C14H12CdN4O5S2 in C2/c by r2SCAN+rVV10 → K0 18 GPa
Na3Cr3GeO8 in R-3m by r2SCAN+U → ΔEf -2.2 eV/atom
Nb2O3 in R-3 by r2SCAN shifted to the HSE06 gap → refractive index perpendicular to the c axis at 589 nm 3.24, nc(589 nm) 3.21
EuLu2Po4 in P2/m by r2SCAN+rVV10 → D(EF) 0.055 per eV per atom